First-principles data

compound  symmetry  theory  remark  result  measured
fluorite-type PtGa2  -  DFT (PBEsol)  -  calculated band gap 0.0 eV  band gap = 0 eV (CaF2 type, a metal, no gap)
Ti4Mo  I4/m  DFT (PBEsol)  -  volume 16 Å³ per atom  -
monoclinic K2CoO3  C2/m  DFT (r2SCAN)  -  bulk elastic modulus 37 GPa  -
tetragonal Sc3MgSi  P4/nmm  DFT (r2SCAN)  the magnetic order is undecided  net spin moment 0.0 μ_B/atom  -
monoclinic GeIr2O7  C2/c  r²SCAN+rVV10  -  volume 10 Å³ per atom  -
tetragonal Ca4As2Te  I-42d  G0W0 from r²SCAN (with r²SCAN's spin-orbit coupling added)  -  calculated lowest direct energy gap at the G0W0 level including spin–orbit interaction 2.82 eV; calculated ΔEg (direct minus fundamental, SOC-corrected G0W0) 0.14 eV  -
Ti2V3S6  R-3  DFT (r2SCAN)  -  calculated density 4.00 g cm⁻³; energy relative to the most stable decomposition products 33 meV per atom; cohesive energy per atom 5.18 eV per atom  -
monoclinic CuV4O11  Cm  r²SCAN+U  -  calculated density 3.99 g cm⁻³; energy relative to the most stable decomposition products 34 meV per atom  -